Computed values

- ZrCe₂O₆ (Immm), +1.5% (100) biaxial strain: MACE-MPA-0 (machine-learned potential) atomic volume 13.0 A^3/atom
- ZrHf₂GeO₈ (Cm): PET-OMAD-S (machine-learned potential) atomic volume 10.8 A^3/atom